Simulation summary

| compound | space group | case | functional | remark | result |
|---|---|---|---|---|---|
| ThSi2-type YSi2 | I41/amd, No. 141 | Ag-for-Y substitution, 10% Ag | r2SCAN | - | near-Fermi-level density of states (DOS, window half-width ≈ 0.4 eV) 0.414 states/eV per atom |
| zirconium tantalum molybdenum carbide (Zr2TaMoC4) | P1, No. 1 | neutral Ta on the Mo site, 32-atom cell | r2SCAN+SOC | - | near-Fermi-level density of states (DOS, window half-width ≈ 0.4 eV) 0.321 states/eV per atom |
| V-Mn-In compound V6MnIn | Pm-3, No. 200 | neutral In vacancy, 32-atom cell | r2SCAN | - | near-Fermi-level density of states (DOS, window half-width ≈ 0.4 eV) 1.143 states/eV per atom |
| NbN | P-62m | - | PBEsol | - | near-Fermi-level density of states (DOS, window half-width ≈ 0.4 eV) 0.162 states/eV per atom |
| Ti-Cu compound TiCu2 | P6/mmm, No. 191 | Nb-for-Ti substitution, 1 in 9 | LDA | - | near-Fermi-level density of states (DOS, window half-width ≈ 0.4 eV) 0.668 states/eV per atom |
| iron cobalt nickel boride (Fe3Co4NiB4) | Cmm2, No. 35 | Ag-for-Fe substitution (next to 4 B, 8 Co, 1 Fe and 2 Ni), 1 in 9 | PBEsol | - | near-Fermi-level density of states (DOS, window half-width ≈ 0.4 eV) 0.890 states/eV per atom; degree of spin polarisation around EF -34.90 %; net magnetic moment of the simulation cell (spin only) 25.05 μ_B; highest spin moment of any atom 1.996 μ_B |
| yttrium gold silicide (YAuSi) | P31m, No. 157 | neutral Si vacancy (next to 6 Au and 3 Y), 27-atom cell | HSE06 | - | near-Fermi-level density of states (DOS, window half-width ≈ 0.4 eV) 0.228 states/eV per atom |
| barium scandium niobium oxide (Ba3Sc2NbO9) | P-3m1, No. 164 | - | r2SCAN+SOC | - | near-Fermi-level density of states (DOS, window half-width ≈ 0.4 eV) 0.547 states/eV per atom |
| MAX-phase Mo2GaC | - | Mg-for-Ga substitution, 1 in 8 | r2SCAN | - | near-Fermi-level density of states (DOS, window half-width ≈ 0.4 eV) 0.534 states/eV per atom |
| Nb-Ir compound Nb5Ir7 | Pmm2, No. 25 | neutral Nb vacancy (site 1 of 3), 24-atom cell | r2SCAN+SOC | - | near-Fermi-level density of states (DOS, window half-width ≈ 0.4 eV) 0.743 states/eV per atom |
| HfZr3SeTe7 | Pm | - | SCAN+rVV10 | - | near-Fermi-level density of states (DOS, window half-width ≈ 0.4 eV) 0.218 states/eV per atom |
| Ca-Y-Al compound Ca3YAl8 | P3m1, No. 156 | - | LDA | - | near-Fermi-level density of states (DOS, window half-width ≈ 0.4 eV) 0.540 states/eV per atom |
| Mg-La-Pd-Au compound Mg3La3PdAu2 | P31m, No. 157 | neutral Au vacancy, 54-atom cell | PBEsol | - | near-Fermi-level density of states (DOS, window half-width ≈ 0.4 eV) 0.866 states/eV per atom |
| Ag-Cu-Zn compound Ag2CuZn3 | Cmmm, No. 65 | - | HSE12 | - | near-Fermi-level density of states (DOS, window half-width ≈ 0.4 eV) 0.198 states/eV per atom |
| TaMo3Se6Te2 | P-6m2, No. 187 | In-for-Mo substitution (site 2 of 2), 16.7% In | rev-vdW-DF2 | - | near-Fermi-level density of states (DOS, window half-width ≈ 0.4 eV) 0.346 states/eV per atom |
| La-Co-Al compound LaCoAl | Pbcm, No. 57 | Pd-for-Co substitution, 1 in 8 | r2SCAN-L | - | near-Fermi-level density of states (DOS, window half-width ≈ 0.4 eV) 0.760 states/eV per atom |
| Zr4NbCN4 | R3m | neutral N vacancy (site 2 of 4), 30-atom cell | r2SCAN+D3(BJ) | - | near-Fermi-level density of states (DOS, window half-width ≈ 0.4 eV) 0.346 states/eV per atom |
| C15 TaCo2 | - | - | MS-PBEl | - | near-Fermi-level density of states (DOS, window half-width ≈ 0.4 eV) 1.050 states/eV per atom; degree of spin polarisation around EF 8.97 %; highest spin moment of any atom 1.297 μ_B |
| La-Ni-Cu compound LaNiCu11 | P-1, No. 2 | neutral Cu vacancy (next to 12 Cu, 1 La and 1 Ni), 26-atom cell | SG4 | - | near-Fermi-level density of states (DOS, window half-width ≈ 0.4 eV) 0.393 states/eV per atom |
| ruthenium boride (Ru2B3) | P63/mmc, No. 194 | Nb-for-Ru substitution, 1 in 16 | r2SCAN | - | near-Fermi-level density of states (DOS, window half-width ≈ 0.4 eV) 0.221 states/eV per atom |
| barium calcium manganese oxide (Ba2CaMnO6) | Fm-3m, No. 225 | - | PBEsol | - | near-Fermi-level density of states (DOS, window half-width ≈ 0.4 eV) 0.622 states/eV per atom; degree of spin polarisation around EF 57.82 %; highest spin moment of any atom 1.132 μ_B |
| Sc-Ru-Rh-Sn compound Sc4RuRh2Sn | R-3m, No. 166 | Zn-for-Sn substitution, 1 in 4 | BEEF-vdW | - | near-Fermi-level density of states (DOS, window half-width ≈ 0.4 eV) 0.548 states/eV per atom |
| silver chromium tantalum sulfide (Ag2Cr3TaS8) | R-3m, No. 166 | neutral Ag on the S site (next to 1 Ag and 3 Cr), 28-atom cell | AM05 | - | near-Fermi-level density of states (DOS, window half-width ≈ 0.4 eV) 0.287 states/eV per atom; degree of spin polarisation around EF 6.49 %; net magnetic moment of the simulation cell (spin only) 16.95 μ_B; highest spin moment of any atom 2.824 μ_B |
| yttrium molybdenum tungsten sulfide (Y5MoWS12) | C2, No. 5 | - | r2SCAN | doubtful: a missing or small moment may come from starting with too little spin, or none | near-Fermi-level density of states (DOS, window half-width ≈ 0.4 eV) 0.149 states/eV per atom; excess enthalpy over a mechanical mixture of C2/m Y5Mo2S12 and C2/m Y5W2S12 -9.275 meV atom⁻¹ |
| GeSb3 | R-3m, No. 166 | - | HSE06 | - | near-Fermi-level density of states (DOS, window half-width ≈ 0.4 eV) 0.339 states/eV per atom; C11 89.52 GPa; C12 38.67 GPa; C13 18.99 GPa; C33 27.39 GPa; C44 -4.45 GPa |
| lanthanum gallium oxide (La3GaO) | C2/m, No. 12 | - | PBEsol | - | near-Fermi-level density of states (DOS, window half-width ≈ 0.4 eV) 0.912 states/eV per atom |
| strontium zirconium aluminum oxide (Sr2ZrAlO6) | Fm-3m, No. 225 | Ti-for-Zr substitution, 1 in 4 | PBEsol | - | near-Fermi-level density of states (DOS, window half-width ≈ 0.4 eV) 0.483 states/eV per atom; degree of spin polarisation around EF -4.79 %; highest spin moment of any atom 0.039 μ_B |
| UPS | P4/nmm, No. 129 | neutral O in an interstitial position, 24-atom cell | HSE06 | - | near-Fermi-level density of states (DOS, window half-width ≈ 0.4 eV) 0.293 states/eV per atom; degree of spin polarisation around EF 31.73 %; net magnetic moment of the simulation cell (spin only) 18.43 μ_B; highest spin moment of any atom 2.322 μ_B |
| Nb2AlC MAX phase | P63/mmc | Cr substituting for Nb, 1 in 16 | r2SCAN+SOC | - | near-Fermi-level density of states (DOS, window half-width ≈ 0.4 eV) 0.388 states/eV per atom |
| Ta3MoAsP3 | Amm2, No. 38 | neutral Ta vacancy (next to 2 As and 4 P), 24-atom cell | HISS | - | near-Fermi-level density of states (DOS, window half-width ≈ 0.4 eV) 0.286 states/eV per atom |
| Y6ZnTe3S2 | C2/m | Cl substituting for S, 1 in 6 | r2SCAN+SOC | - | near-Fermi-level density of states (DOS, window half-width ≈ 0.4 eV) 0.400 states/eV per atom |
| titanium tungsten phosphide (TiWP2) | P-3m1, No. 164 | - | rVV10 | - | near-Fermi-level density of states (DOS, window half-width ≈ 0.4 eV) 0.473 states/eV per atom |